At the r2SCAN with HSE06 band edges level, interstitial Na in WO3 in P21/c shows a transition level below conduction band (+1/0) of 0.02 eV.